Relaxed structures from a DFT study of the aqueous cleavage of the Ge-Si bond of Ge(OH)2-Si on an edge of a ten-atom cage cut from silicon and capped with H, as on a (100) face, with Si elsewhere (a cluster model of SiGe) by OH⁻; 3 further explicit waters

They can include metastable forms and fragments. Learned potentials proposed many of the starting structures.

The reactants' complex (1 Ge, 23 H, 6 O and 9 Si atoms, charge -1, singlet), relaxed in B3LYP-D4 in a continuum of water:
39
pbc="F F F"
O -1.409 2.17 0.663
Ge -0.004 1.292 0.052
O 1.375 2.493 -0.164
Si -0.327 0.393 -2.16
Si -1.856 -1.376 -1.993
Si -1.029 -3.033 -0.549
Si 1.043 -3.792 -1.352
Si 2.574 -2.013 -1.41
Si 1.752 -0.396 -2.902
Si 2.843 -1.147 0.758
Si 0.779 -0.402 1.588
Si -0.707 -2.216 1.629
O -0.825 3.308 2.922
O -3.529 0.719 1.29
O -2.807 3.408 -1.199
O 1.864 3.349 2.472
H -1.09 2.85 2.051
H 1.643 2.837 0.719
H -0.848 1.45 -3.075
H -3.161 -0.866 -1.483
H -2.099 -1.98 -3.333
H -1.992 -4.173 -0.511
H 0.883 -4.36 -2.72
H 1.554 -4.876 -0.467
H 3.891 -2.511 -1.907
H 1.628 -1.012 -4.254
H 2.71 0.74 -3.008
H 3.819 -0.023 0.733
H 3.408 -2.216 1.629
H 0.944 0.167 2.957
H -0.137 -3.314 2.461
H -2.007 -1.821 2.234
H -1.095 2.697 3.624
H -2.708 1.242 1.036
H -3.727 0.183 0.509
H -2.274 3.363 -2.006
H -2.25 2.943 -0.499
H 0.904 3.318 2.723
H 2.269 2.604 2.942

The products' complex (1 Ge, 23 H, 6 O and 9 Si atoms, charge -1, singlet), relaxed in B3LYP-D4 in a continuum of water:
39
pbc="F F F"
O -0.419 -3.568 -1.874
Ge -0.098 -1.798 -1.589
O 0.264 -1.392 -3.334
Si -2.115 -0.74 -0.814
Si -2.073 -0.574 1.527
Si -0.875 1.255 2.387
Si -1.529 3.216 1.277
Si -1.077 2.997 -1.015
Si -2.48 1.325 -1.869
Si 1.18 2.441 -1.413
Si 2.402 2.384 0.587
Si 1.47 1.049 2.282
O 1.362 -3.151 1.468
O 1.306 -1.577 -0.587
O -0.827 -4.572 0.721
O 3.636 -0.819 -1.485
H 1.234 -2.595 2.251
H 0.47 -0.45 -3.44
H -3.228 -1.659 -1.192
H -3.482 -0.416 1.992
H -1.555 -1.845 2.104
H -1.253 1.367 3.828
H -2.985 3.46 1.474
H -0.789 4.38 1.839
H -1.386 4.285 -1.703
H -3.901 1.72 -1.655
H -2.268 1.168 -3.335
H 1.25 1.136 -2.117
H 1.776 3.468 -2.313
H 3.818 1.994 0.34
H 2.018 1.54 3.58
H 1.879 -0.371 2.138
H -0.611 -4.006 -1.013
H -0.056 -4.06 1.082
H 2.406 3.781 1.11
H 4.064 -1.616 -1.829
H -1.608 -4.125 1.081
H 1.352 -2.504 0.679
H 2.726 -1.13 -1.169

An intermediate (1 Ge, 23 H, 6 O and 9 Si atoms, charge -1, singlet), relaxed in B3LYP-D4 in a continuum of water:
39
pbc="F F F"
O 1.609 -0.123 -2.837
Ge 0.815 0.089 -1.157
O 2.213 -1.172 -0.44
Si 1.515 1.968 0.17
Si -0.377 3.27 0.637
Si -2.01 1.95 1.69
Si -1.094 1.146 3.697
Si 0.761 -0.219 3.237
Si 2.374 1.122 2.18
Si 0.005 -2.037 1.955
Si -0.86 -1.274 -0.085
Si -2.697 0.092 0.426
O -2.123 -0.622 -3.573
O 1.652 -3.487 -1.751
O 0.17 -2.209 -3.914
O -0.63 1.043 -2.141
H 2.464 -0.564 -2.713
H 3.114 -0.835 -0.556
H 2.547 2.786 -0.535
H -0.919 3.89 -0.603
H -0.029 4.384 1.568
H -3.197 2.799 2.005
H -0.682 2.29 4.561
H -2.122 0.369 4.446
H 1.317 -0.722 4.53
H 2.707 2.236 3.116
H 3.631 0.36 1.947
H 1.084 -3.044 1.774
H -1.075 -2.697 2.75
H -1.313 -2.424 -0.918
H -3.675 -0.663 1.266
H -3.424 0.529 -0.796
H -2.876 -0.866 -3.016
H 1.069 -3.162 -2.466
H 1.912 -2.662 -1.261
H 0.734 -1.449 -3.631
H -0.736 -1.844 -3.804
H -0.264 1.719 -2.73
H -1.592 0.035 -3.026

An intermediate (1 Ge, 23 H, 6 O and 9 Si atoms, charge -1, singlet), relaxed in B3LYP-D4 in a continuum of water:
39
pbc="F F F"
O 3.83 -0.509 -0.011
Ge 2.403 -0.246 1.053
O 3.208 -0.293 2.653
Si 0.631 -1.842 0.793
Si -1.312 -1.066 1.867
Si -2.807 0.045 0.446
Si -3.293 -1.488 -1.261
Si -1.414 -1.639 -2.654
Si 0.371 -2.563 -1.436
Si -0.949 0.508 -3.482
Si -0.076 1.865 -1.772
Si -2.012 2.071 -0.444
O 2.94 0.323 -2.49
O 0.464 2.464 2.959
O 1.458 0.521 4.619
O 1.916 1.495 0.868
H 3.59 -0.284 -0.943
H 2.595 -0.047 3.391
H 1.159 -3.004 1.567
H -1.995 -2.278 2.406
H -0.915 -0.23 3.03
H -4.043 0.277 1.256
H -3.66 -2.814 -0.684
H -4.459 -1.019 -2.064
H -1.694 -2.612 -3.754
H 1.663 -2.379 -2.153
H 0.143 -4.034 -1.329
H -2.208 0.945 -4.169
H 0.042 0.324 -4.589
H -0.163 3.212 -2.47
H -1.764 2.948 0.745
H -3.219 2.673 -1.102
H 2.108 0.753 -2.177
H -0.474 2.374 2.733
H 0.95 2.141 2.158
H 1.921 0.961 5.348
H 1.035 1.253 4.102
H 1.396 1.614 0.025
H 2.635 -0.418 -3.036
